DFT results

| compound | system | functional | remark | ΔE of reaction with adsorbates at infinite separation [eV] |
|---|---|---|---|---|
| reaction Ru(Me-amd)2(CO)2* → Ru(Me-amd)(CO)2* + Me-amd* on Ru(0001) | Me-amd: N,N'-dimethylacetamidinate | optB88-vdW//rev-vdW-DF2 | this method puts whole depositions too far uphill; a ligand is bound by another atom than usual | -0.58 |
| HF* + O* → OH* + F* on Rh(100) | - | optB88-vdW//rev-vdW-DF2 | not checked against measurements | -0.54 |
| reaction Al(CH3CH(CH2)CH3)(dmap)* → Al(CH3CH(CH2)CH3)* + dmap* on Al/Cu-terminated θ-CuAl2(101) | dmap: 1-dimethylamino-2-propoxide | optB88-vdW//rev-vdW-DF2 | this method puts whole depositions too far uphill | 0.52 |
| reaction CH3C(CH2)CH2* → tmm* + H* on Hf/N-terminated HfN(100) | tmm: trimethylenemethane | optB88-vdW//rev-vdW-DF2 | not checked against measurements | -0.24 |